Simulation summary

amorphous Al2O3 surface at a coverage of 7.2 OH per nm², surface O atom (bonded to 3 Al; 3.8 Å below the adsorbate-free surface's top heavy atom) beside reacted InMe3 (split into C2H6In (on O) and CH3 (on Al)), at a coverage of 0.90/nm²
functional: PBEsol ΔSCF on r²SCAN+rVV10 geometries
remark: its lab check passed, but had no case like this; one small patch, and a learned potential made the glass; the surface is metastable, as it has a lower form; other products may be lower
oxygen 1s ionisation energy referred to the adsorbate-free surface's vacuum level after calibration against a single measured line: 535.81 eV
ΔE_B(O 1s) relative to the substrate line: -0.23 eV

wurtzite GaN [P63mc], B on Ga's site, neutral
functional: PBEsol (partly with r²SCAN force constants) + T-matrix
remark: not checked against measurements; from a small supercell, whose images affect the defect strongly
resonance frequency for phonon scattering: 7.4 THz

reaction Rh(Me-amd)(CO)2(g) → Rh(s) + 11/4 C(s) + CO2(g) + N2(g) + 9/4 CH4(g), Me-amd: N,N'-dimethylacetamidinate
functional: optB88-vdW//rev-vdW-DF2
remark: this method missed its lab check, putting depositions too far uphill
ΔE_el for the reaction: -2.78 eV
Δ_rG at 200 °C, p_i = 1 bar for every gas: -4.74 eV
Δ_rG at 300 °C, p_i = 1 bar for every gas: -5.10 eV
Δ_rG at 400 °C, p_i = 1 bar for every gas: -5.45 eV

CH3C(C)CHC(C)CH3* → CH3C(C)CHC(C)CH2* + H* on Ru(0001) precovered with 3.9 O/nm², simulation cell of 1.02 nm² in the surface plane
functional: harmonic transition-state theory on rev-vdW-DF2
remark: this method missed its lab check on clean surfaces' barriers; the layer rearranges into a higher form than its reference, and a lower one may exist
decadic logarithm of the forward rate coefficient in s⁻¹ at 200 °C: 2.7
decadic logarithm of the forward rate coefficient in s⁻¹ at 300 °C: 4.5
decadic logarithm of the forward rate coefficient in s⁻¹ at 400 °C: 5.7
log10 of the reverse rate constant in s⁻¹ at 300 °C, per site at unit coverages: 8.4

the gas-phase abstraction PtCl2(CO)2 + H → PtCl(CO)2 + HCl
functional: r²SCAN-D4//ωB97X-D3(BJ)
remark: the same calculation in ωB97M-V missed its lab check on activation energies; strong spin-orbit coupling is left out
activation enthalpy at 298 K relative to the separated reactants on the doublet surface: -54.1 kJ mol⁻¹

Si32P4O74 model of phosphosilicate glass with one phosphorus atom per eight silicon atoms, reaction Si-O + HBr → Si-Br + H-O of one molecule with one Si-O bond, for cleavage of one 1.63 Å bond selected for a low transition-state energy, where the attacked Si has 4 O neighbors and the departing O has 2 Si neighbors, with an Si–O–Si angle of 127°
functional: r²SCAN+rVV10
remark: barely checked against measurements; the glass is a bond-switching model; probably about 0.2 eV too low, to judge by coupled cluster on molecules
TS energy (relative to the isolated molecule and bare glass): 0.54 eV
reaction barrier measured from the molecule's most stable state beside the bond: 0.87 eV

amorphous Si3N4 with 4.3 NH2 and 4.3 NH per nm², (cyclopentadienyl)tris(dimethylamido)hafnium adsorbed on a full inhibitor layer of butanoic acid (bound by nPrCOOH + NH2* → C4H7O2* + NH3; 4.3 per nm²), 1.16 nm² cell
functional: rev-vdW-DF2//r²SCAN+rVV10
remark: not checked against measurements; one patch of a glass that a learned potential made; the slab has a lower form
non-dissociative adsorption energy (negative if bound): -0.78 eV

InGaZnO4 in the amorphous phase, Zn atom (bonded to 4 O; 2.93 Å from the defect) at interstitial H (charge +1; as a hydroxyl; nearest metals Zn at 2.4 Å, Ga at 2.5 Å, In at 2.8 Å, In at 2.9 Å and Zn at 2.9 Å)
functional: r²SCAN
remark: such values missed their lab check; a learned potential made the glass; includes a lasting rearrangement of the glass
C_Q(⁶⁷Zn): 16.0 MHz
asymmetry parameter of the nuclear quadrupole interaction: 0.33

Nb [Im-3m], free-standing 0.65 nm diameter [100] nanowire, 6 atoms per repeat, 300 K, current along the wire
functional: PBEsol + non-self-consistent spin-orbit coupling on rescaled r²SCAN geometries
remark: not checked against measurements; functionals differ widely on its moments; its moments gain little, and may vanish with more k-points
ballistic conductance G_b: 6.06 G₀
Sharvin conductance per unit cross section G_Sh/A: 1.45 ×10¹⁵ S/m²
per-area ballistic conductance ratio (G/A)/(G/A)_bulk: 0.735
conductivity relative to bulk at the same constant relaxation time: 0.853

interstitial H atom in the vicinity of the a-Al2O3/a-InGa3Zn2O8 interface, 4.0 Å deep in the amorphous InGa3Zn2O8 measured from interface #1, number of bonds: 1 to O for charge +1 e, 1 to Ga and 1 to Zn for charge -1 e
functional: HISS
remark: one site in one model; shallow levels aren't counted
equilibrium charge state over the entire bandgap of amorphous InGa3Zn2O8: 1 e

silicon-I, diffusion of interstitial indium, path: the lowest for long-range travel, charge +1
functional: r²SCAN
remark: a rival form or path lies close; this method missed its lab check
migration volume (positive if pressure raises the barrier): 3.2 Å³
lowest slope of migration energy vs. tensile biaxial strain in the (001) plane among hop orientations: -38 meV/%
dE_m/dε for in-plane biaxial strain, (001) plane (ε > 0 in tension, max. over orientations): 1 meV/%
minimum strain derivative of the migration barrier over orientations, uniaxial stress along [110] (tensile strain positive): -36 meV/%
largest (most positive) strain coefficient of the migration energy among orientations, under uniaxial tension along [110]: 36 meV/%

clean C54 TiSi2(001) surface, C atom (in C2H6In; bonded to 3 H and In) of reacted InMe3 (split into C2H6In (on Si and Ti) and CH3 (on Si)), at a coverage of 0.64/nm²
functional: r²SCAN+rVV10
remark: the thin slab distorts; the surface is metastable, as it has a lower form; other products may be lower
C–H bond length: 1.09 Å
C–In bond length: 2.16 Å
height h above the top non-H atom of the adsorbate-free slab: 4.0 Å

a-SiO2 with a surface OH coverage of 4.1 per nm², reaction O-[C4H12NSi]* + AlMe3 → O-AlMe2* + [C4H12NSi]Me (AlMe3 = trimethylaluminium) at a full inhibitor layer of bis(dimethylamino)dimethylsilane (bound by SiMe2(NMe2)2 + H* → SiC4H12N* + C2H7N; 2.1 per nm²), 1.45 nm² slab cell, gas phase at 10 Pa
functional: transition-state theory on r²SCAN+rVV10
remark: not checked against measurements; one patch of a glass that a learned potential made; the slab has a lower form; with estimated vibrations
log10 of the first-order pre-exponential factor for reaction of the adsorbed species in s⁻¹ at 250 °C: 13.1
log10(k/s⁻¹) from the adsorbed state at 250 °C: -5.9

m-ZrO2 (010) slab in vacuum (P21/c, 6 cation layers), bare 2×1 slab
functional: one-shot HSE06 on r²SCAN+rVV10 orbitals and geometries
remark: this method missed its lab check; the k-mesh can miss a band edge
mean bulk-based ionization potential (IP) of the top and bottom surfaces: 8.81 eV

monoclinic iridium ditelluride [C2], r2SCAN-relaxed structure, b < a < c
functional: r²SCAN + Boltzmann transport with a constant mean free path
remark: this method missed its lab check; without dispersion, so weakly bound layers or chains may lie too far apart; the mean Hall coefficient's sign depends on the scattering that is assumed; so anisotropic that a polycrystal's value can lie far from the mean
direction-averaged ordinary low-field Hall coefficient R_H at 295 K (negative for electrons): 5.35 ×10⁻¹⁰ m³/C

bare a-HfO2, surface Hf atom (bonded to 5 O; 0.8 Å below the surface's top heavy atom)
functional: r²SCAN on r²SCAN+rVV10 geometries
remark: one small patch, and a learned potential made the glass
initial-state Bader charge of Hf (no core hole): 2.58 e
Bader atomic charge q(Hf) in the core-hole final state, hole charge counted: 2.73 e

the intermediate in the aqueous cleavage of the Hf-O bond of Hf(OH)3-OZr(OH)3 (a cluster model of doped or mixed HfO2) by HCl, 3 further explicit waters, etchant at 1 mol/L, its parts already together, a path on which the metal first binds the new group; at this point: with the bond whole and a new group other than water on the metal
functional: ωB97M-V/SMD//B3LYP-D4
Hf-O Wiberg bond order (bond to the leaving group): 0.45
IAO charge on the central Hf atom: 1.62 e
q_IAO(leaving O): -0.82 e
Wiberg bond order of the new Hf–Cl bond: 0.60

reaction Cu(dmap)2* → Cu(dmap)* + dmap* on Al-terminated θ-CuAl2(001) precovered with 5.5 CH3 per nm², 1.83 nm² cell, dmap: 1-dimethylamino-2-propoxide
functional: rev-vdW-DF2
remark: this method missed its lab check on clean surfaces' barriers; the surface itself rearranges; the layer rearranges into a higher form than its reference, and a lower one may exist; it binds differently on the clean surface
TS energy shift, covered minus clean surface, gas-referenced: 1.08 eV

fcc polycrystalline Ir interconnect with a 1 nm dielectric liner, trench depth = 2 × width, 295 K, diffuse wall scattering, grains as long as the line is wide
functional: PBEsol+SOC + a Boltzmann-Landauer line model
remark: not checked against measurements; some of the line model's inputs missed their lab checks
line resistance (8 nm trench width): 2190 Ω/μm
line resistance (10 nm trench width): 1060 Ω/μm
line resistance (15 nm trench width): 312 Ω/μm
line resistance (20 nm trench width): 140 Ω/μm
line resistance (50 nm trench width): 14.2 Ω/μm
line resistance (12 nm trench width): 601 Ω/μm

aqueous-phase ligand substitution step [Pt(OH)6]²⁻ + H⁺ + Cl⁻ ⇄ [PtCl(OH)5]²⁻ + H2O
functional: LC-ωPBE-D3(BJ)/SMD//B3LYP-D4 with no outer waters and a literature proton hydration energy
remark: not checked against measurements, and ωB97M-V/SMD's mean absolute error on binding constants is 8.1 log units
log K_eq at 25 °C: 17.2

amorphous In-Ga-Zn oxide (In:Ga:Zn = 1:3:2), O atom (bonded to 1 In, 2 Ga and 1 Zn; to 1 In, 1 Ga and 1 Zn without the defect; 3.65 Å from the defect) at an O vacancy (charge +2; the missing O was bonded to 3 Ga; nearest metals Ga at 1.7 Å, Ga at 1.9 Å, Zn at 3.1 Å, Zn at 3.3 Å and Ga at 3.4 Å)
functional: LAK on r²SCAN geometries
remark: such values missed their lab check; a learned potential made the glass; includes a lasting rearrangement of the glass
¹⁷O C_Q: 4.06 MHz

In2O3 in the amorphous phase, H atom (neighbours In at 1.89 Å (which has 4 O), In at 1.92 Å (4 O); nearest O at 2.69 and 2.77 Å) at an O vacancy holding two H (charge 0; as two H on metals; the missing O was bonded to 4 In; nearest metals In at 2.1 Å, In at 2.4 Å, In at 2.7 Å, In at 2.8 Å and In at 3.5 Å)
functional: r²SCAN
remark: such values missed their lab check, which had only other elements; a learned potential made the glass; includes a lasting rearrangement of the glass
nuclear quadrupole coupling constant C_Q of ²H: 0.049 MHz
asymmetry parameter of the nuclear quadrupole interaction: 0.51

CH3C(N)NH2* dissociation to CH3C(N)NH* + H* at the (0001) surface of cobalt
functional: r²SCAN+rVV10//rev-vdW-DF2
remark: not checked against measurements
ΔE_r (each adsorbed species calculated separately): -0.33 eV

rutile TiO2 with 1 Hf for Ti in 8 formula units, (110) film clamped to the lattice of RuO2, space group Cm, the ideal rutile cell's axes a ≤ b, single domain at 0 K and fixed strain
functional: r²SCAN+rVV10 with PBEsol's Born charges and ε∞
remark: this method missed its lab check; functionals disagree on how polar it is; for one orientation of the dopants; the cell is polar, so this may be a frozen ferroelectric's response; its symmetry isn't settled; undoped rutile TiO2 comes out much too soft
average static permittivity ⟨ε_s⟩: 790
out-of-plane static dielectric constant: 238
static k-value in the a direction: 970
zero-frequency dielectric constant for E ∥ b: 970
static ε_r along c: 412